Simulation summary

Formula, Case, Method, Effective coordination number of Y, Mean bond length of Y [Å], Effective coordination number of Hf, Mean bond length of Hf [Å], Effective coordination number of O, Mean bond length of O [Å]
"antipolar orthorhombic (Pbca) HfO₂ doped with 12.5 cat.% Y, charge-compensated by oxygen vacancies on 3.12% of the O sites", "Hf₂₈Y₄O₆₂ SQS supercell, one configuration, matched to the polar phase's (111) plane at 0% biaxial strain, own lowest-energy orientation", r2SCAN+rVV10, 6.7, 2.279, 6.6, 2.124, 3.4, 2.136